Simulation summary

Ti10BC5Si4 (P2/m) by rMS-RPBEl (remark: doubtful: it includes the strain energy of another functional's geometry) -> enthalpy of mixing ΔH_mix from the R-3m end members Ti5C3Si2 and Ti5B3Si2 -5.283 meV/atom
Ti10B5CSi4 (Pm) by r2SCAN+D3(BJ)-ATM (remark: doubtful: it includes the strain energy of another functional's geometry) -> enthalpy of mixing ΔH_mix from the R-3m end members Ti5C3Si2 and Ti5B3Si2 -3.726 meV/atom